Q: What does r2SCAN give for Ca3Al2As4 in C2/c, monoclinic?
A: The root-mean-square displacement of Ca along one axis at 298 K is 0.113 Å, the root-mean-square displacement of Al along one axis at 298 K is 0.090 Å and the root-mean-square displacement of As along one axis at 298 K is 0.091 Å.